First-principles data

| crystal | symmetry | system | theory | remark | result |
|---|---|---|---|---|---|
| aqueous-phase [VF(OH)(H2O)4]+ | - | octahedral, spin multiplicity 3 | B3LYP-D4/C-PCM with no outer waters | - | length of the O–H bond to the most positive H atom 0.972 Å; zero-point energy (ZPE) 299.0 kJ/mol; coordination number of V 6 |
| anatase TiO2 with 1 Sc for Ti and 1 F for O in 8 formula units | - | lowest arrangement found, stress-free | r2SCAN+rVV10 | this method missed its lab check; these methods wrongly put other TiO2 phases below rutile | total energy with respect to the rutile phase 18.6 meV per formula unit |
| the reaction AlH(CH3)2F* → AlH(CH3)2* + F* on Al/Ir-terminated IrAl(110) | - | - | harmonic transition-state theory on RPBE//rev-vdW-DF2 | a bond is so stretched that an adsorbate may be little more than its pieces | log10 of the forward rate constant in s⁻¹ at 200 °C 4.2; log10 of the forward rate constant in s⁻¹ at 300 °C 5.9; log10 of the forward rate constant in s⁻¹ at 400 °C 7.1; log10 of the reverse rate constant in s⁻¹ at 300 °C, per site at unit coverages 9.6 |
| amorphous InGaZnO4 quenched at 270 K/ps | - | random atom, defect-free | LAK ΔSCF on r2SCAN geometries | not checked against measurements; a learned potential made the glass | average O 1s chemical shift for oxygen bonded to 1 In, 1 Ga and 2 Zn (7 sites, relative to the mean oxygen binding energy in the defect-free film) 0.20 eV; mean core-level binding-energy shift ΔEB of O 1s (3 sites bonded to 1 In and 2 Zn, zero at the O average of the defect-free film) -0.89 eV; mean core-level binding-energy shift ΔEB of O 1s (5 sites bonded to 1 In and 3 Zn, zero at the O average of the defect-free film) -0.07 eV; mean shift in Zn 2p core-electron binding energy (ΔCEBE) across 16 sites, measured from the zinc average in the defect-free film -0.05 eV; Zn 2p core-level binding energy shift relative to the Zn average in the defect-free film (minimum over 16 sites) -0.54 eV; shift in Zn 2p core-electron binding energy (ΔCEBE) from the Zn average of the film without defects, maximum of 16 sites 0.57 eV |
| beta-silicon nitride | P63/m | Zn-for-Si substitution, charge state -2 | HSE06 | its small supercell probably lowers the symmetry | on-site spring constant k_min of zinc in the most compliant direction 13.8 eV/Å²; middle eigenvalue of the on-site force-constant matrix of Zn 15.6 eV/Å²; on-site IFC of Zn (stiffest axis) 18.6 eV/Å² |
| the gas-phase dissociative ionization e⁻ + CHClBrI → CHClI + Br⁺ + 2 e⁻ | - | - | PBE0-D3(BJ)//ωB97X-D3(BJ) | - | thermodynamic threshold (T = 0 K) 14.18 eV |
| gas-phase ligand exchange Ru(C2H5)Cp(CO)2 + SiH2Cl2 → RuCpCl(CO)2 + SiH2ClCH2CH3 | - | - | ωB97X-D3(BJ) | - | S(products) − S(reactants) at 298 K and 1 bar 16.1 J/(mol K); ΣZPE(products) − ΣZPE(reactants) -1.4 kJ/mol |
| RhSi | P213 | interstitial Si | PBEsol | not checked against measurements; its lowest form is Si on Rh's site plus Rh interstitial | effective defect formation energy in the stoichiometric compound at 300 °C 5.21 eV; binding energy for Si on Rh's site and Rh interstitial (positive if bound) 2.86 eV |
| isolated neutral Ag–Ta atom pair | - | lowest electronic state obtained, classical binary collision, repulsive part of the potential only, silver on tantalum at rest, incident energy in the lab frame | scalar-relativistic r2SCAN | not checked against measurements | nuclear contribution to the stopping cross section at 160 eV 378 eV Å²; nuclear contribution to the stopping cross section at 479 eV 747 eV Å²; nuclear contribution to the stopping cross section at 1596 eV 1470 eV Å²; nuclear contribution to the stopping cross section at 4788 eV 2510 eV Å² |
| a-SiO2 after densification | - | one N2 molecule, single-cell bottleneck in a ring containing 7 silicon and 7 oxygen atoms, center-to-nearest-atom distance 1.93 Å in the pristine glass, closest approach 2.45 Å between N and O, evaluated at the transition state | r2SCAN+rVV10 | the glass is a bond-switching model | rigid-host harmonic ω_max of the guest 2480 cm^-1; 2nd highest harmonic frequency of the guest (host atoms fixed) 340 cm^-1; 3rd highest harmonic frequency of the guest (host atoms fixed) 270 cm^-1; harmonic vibrational frequency of the guest's 4th highest mode with the glass atoms frozen 240 cm^-1; harmonic vibrational frequency of the guest's 5th highest mode with the glass atoms frozen 230 cm^-1 |
| zircon-type ZrSiO4 | - | O vacancy, -1 charge state, S = 1/2, symmetry close to Cs | HSE06 | - | total spin population on the O atoms 0.22 electrons; total spin population on the Si atoms 0.04 electrons; total spin population on the Zr atoms 0.74 electrons |
| Nb-for-Hf substitution in a metal-insulator-metal structure of monoclinic HfO2(010) with Mo(110) contacts and 5.6 nm⁻² of excess O | - | site in the monoclinic-phase HfO2 film with 7 O bonds, 3.2 Å from the electrode's outermost plane at interface 1, 9.4×10¹³ cm⁻² | HSE06 | one site in one model; a hybrid's energy for a metal is a doubtful reference; not checked against measurements | formation energy at the electrode's Fermi level (against bcc Nb and hcp Hf) 2.89 eV |
| amorphous Al2O3 with 7.2 OH per nm² | - | reaction MoO2Br2 → MoO2Br* + Br* at a full inhibitor layer of bis(dimethylamino)dimethylsilane (bound by SiMe2(NMe2)2 + H* → SiC4H12N* + C2H7N; 1.8 per nm²), less one molecule per cell,, 1.11 nm² cell | HSE06-D3(BJ)//r2SCAN+rVV10 | not checked against measurements; one patch of a glass that a learned potential made; the slab has a lower form | apparent barrier (transition state vs. separated reactants) -0.41 eV; ETS − EIS, with the adsorbed state as initial state (IS) 1.33 eV; transition-state energy difference between the inhibited and uninhibited surfaces (inhibited − uninhibited, each at its best site) 0.20 eV; energy of the adsorbed products relative to the separated reactants -1.28 eV |
| gaseous RuI4 | - | name: ruthenium tetraiodide | ωB97M-V//ωB97X-D3(BJ) | not checked against measurements; unsure, as CCSD(T) disagrees | vertical ionization energy 8.54 eV |
| CF2 adsorbate on dimerized Si0.5Ge0.5(100), 2×1 reconstruction, every dimer atom carrying exactly one Cl | - | molecular adsorption, coverage 0.82 nm⁻² | r2SCAN+rVV10 | one random arrangement of the alloy; at best metastable, as a reacted form is lower in r2SCAN+rVV10 | shortest nonbonded C···Cl distance between adsorbate C and surface Cl 3.21 Å; largest change in d(C–F) from the free to the adsorbed molecule -0.001 Å |
| 4-cation-layer rutile (P42/mnm) GeO2(110) slab in vacuum | - | clean film held at -2% biaxial lattice strain | r2SCAN+rVV10 | not checked against measurements | interlayer spacing between cation layers 1 and 2 (numbered from the surface, averaged over both faces) 3.152 Å; interlayer spacing between cation layers 2 and 3 (numbered from the surface, averaged over both faces) 3.172 Å |